Calculations on Pd4In3Al [P4/mmm] with r²SCAN yield a colour CIELAB (L*) of 73, a colour CIELAB (a*) of 4, a colour CIELAB (b*) of 4 and a colour CIELAB (C*) of 6.
With r²SCAN, we obtain for CaRh3GeSi [No. 187] a colour CIELAB (L*) of 84, a colour CIELAB (a*) of -5, a colour CIELAB (b*) of 13 and a colour CIELAB (C*) of 14.
With r²SCAN, we obtain for Y3PdSi3 [No. 12] a colour CIELAB (L*) of 72, a colour CIELAB (a*) of 0.00, a colour CIELAB (b*) of 0.00 and a colour CIELAB (C*) of 0.00.
Calculations on CaNi4As2 [No. 166] with r²SCAN yield a colour CIELAB (L*) of 76, a colour CIELAB (a*) of 5, a colour CIELAB (b*) of 5 and a colour CIELAB (C*) of 7.
With r²SCAN, we obtain for ZrPd2Au [No. 139] a colour CIELAB (L*) of 78, a colour CIELAB (a*) of 0.00, a colour CIELAB (b*) of -1 and a colour CIELAB (C*) of 1.
With r²SCAN, we obtain for La4Ag2ZnAl [No. 166] a colour CIELAB (L*) of 80, a colour CIELAB (a*) of -3, a colour CIELAB (b*) of 1 and a colour CIELAB (C*) of 3.
With r²SCAN, we obtain for pyrite-type PbO2 [Pa-3] a colour CIELAB (L*) of 53, a colour CIELAB (a*) of 0.00, a colour CIELAB (b*) of -1 and a colour CIELAB (C*) of 1.
With r²SCAN, we obtain for CrZn2Ga [P4/mmm] a colour CIELAB (L*) of 80, a colour CIELAB (a*) of -2, a colour CIELAB (b*) of -5 and a colour CIELAB (C*) of 5.
With r²SCAN, we obtain for La4TiN5 [No. 79] a colour CIELAB (L*) of 56, a colour CIELAB (a*) of -1, a colour CIELAB (b*) of -4 and a colour CIELAB (C*) of 4.
Calculations on MgIr2Sn [No. 123] with r²SCAN yield a colour CIELAB (L*) of 75, a colour CIELAB (a*) of 0.00, a colour CIELAB (b*) of 3 and a colour CIELAB (C*) of 3.
Calculations on Li2Ag2Au2InAl [P-4m2] with r²SCAN yield a colour CIELAB (L*) of 83, a colour CIELAB (a*) of 14, a colour CIELAB (b*) of 7 and a colour CIELAB (C*) of 15.
With r²SCAN, we obtain for Sc6NiPd5 [Immm] a colour CIELAB (L*) of 71, a colour CIELAB (a*) of 0.00, a colour CIELAB (b*) of 23 and a colour CIELAB (C*) of 23.
Calculations on MgTi2Sn [No. 123] with r²SCAN yield a colour CIELAB (L*) of 76, a colour CIELAB (a*) of 2, a colour CIELAB (b*) of 3 and a colour CIELAB (C*) of 4.
Calculations on Y3Ni6Sn5 [Immm] with r²SCAN yield a colour CIELAB (L*) of 73, a colour CIELAB (a*) of 2, a colour CIELAB (b*) of 2 and a colour CIELAB (C*) of 3.
With r²SCAN, we obtain for Mg2Pd3 [No. 12] a colour CIELAB (L*) of 83, a colour CIELAB (a*) of 0.00, a colour CIELAB (b*) of 5 and a colour CIELAB (C*) of 5.
With r²SCAN, we obtain for Ca5Pt3 [No. 140] a colour CIELAB (L*) of 79, a colour CIELAB (a*) of 0.00, a colour CIELAB (b*) of 20 and a colour CIELAB (C*) of 20.